V_Al near the SiO2/Al0.25Ga0.75N interface on the polar faces of Al0.25Ga0.75N, 0.6 Å into the Al0.25Ga0.75N from interface 1, the metal face, (0001), of Al0.25Ga0.75N against SiO2, at a site bonded to 3 N + 1 O, Fermi level at the VBM of Al0.25Ga0.75N, against fcc Al by HISS (remark: one site in one model; the defect moves or rebonds away from this site; includes a wider rearrangement of the stack; a hybrid's energy for a metal is a doubtful reference; not checked against measurements) -> ΔEf, charge state +4 1.77 eV
F on O's site in amorphous In-Ga-Zn oxide (In:Ga:Zn = 2:1:1), at an O site originally bonded to Ga at 1.86 Å, Ga at 1.90 Å, In at 2.05 Å, Fermi level at the conduction band minimum, against ½F2 and ½O2 by DD-PBE0 (remark: a learned potential made the glass; not checked against measurements; one site in one model; includes a lasting rearrangement of the glass) -> ΔEf (charge +1) -0.75 eV
interstitial O near the interface of SiO2 on Si0.75Ge0.25(001) strained to Si, 0.8 Å into the Si0.75Ge0.25 from interface 2, bonded to 2 Si at charge 0, bonded to 2 Si at charge -2, Fermi level at the VBM of Si0.75Ge0.25, against O2 molecules by DFT-HSE06 (remark: one site in one model; not checked against measurements) -> ΔEf, charge state 0 -4.04 eV
V_Ga near the SiO2/GaN(1-100) interface, 0.6 Å into the GaN from interface 2, at a site bonded to 3 N + 1 O, Fermi level at the VBM of GaN, against α-Ga by DFT-r2SCAN (remark: one site in one model; a nearby site is lower; a lower state of another sort isn't counted; not converged with the cell's size; not checked against measurements) -> ΔEf, charge state -2 10.53 eV